interstitial oxygen near the interface between amorphous SiO2 and the underlying amorphous InGaZnO4, 0.4 Å into the amorphous InGaZnO4 from interface 2, bonded to 1 O + 1 Si at charge +1, bonded to 1 Si + 1 Zn at charge -2 by HSE06 (remark: one site in one model; the glass itself may hold the carrier; the defect moves or rebonds away from this site; this method missed its lab check) -> trap energy E_T − E_V for the +1/0 transition, with respect to the a-InGaZnO4 valence band 0.74 eV, E_C − E_t (+1/0, a-InGaZnO4) 1.88 eV, trap energy E_T − E_V for the +1/0 transition, with respect to the a-SiO2 valence band 1.90 eV, E_C − E_t (+1/0, a-SiO2) 5.57 eV
an O vacancy with 2 N in place of 2 O beside it near the interface of amorphous Al2O3 on amorphous InGaZnO4, 0.4 Å into the amorphous Al2O3 from interface 2 by HISS (remark: one site in one model; the defect moves or rebonds away from this site; includes a wider rearrangement of the stack; an unsure charge correction; the same calculation in HSE06 missed its lab check) -> trap energy E_T − E_V for the +3/+2 transition, with respect to the a-InGaZnO4 valence band 3.11 eV, trap energy E_T − E_V for the +2/0 transition, with respect to the a-InGaZnO4 valence band 3.41 eV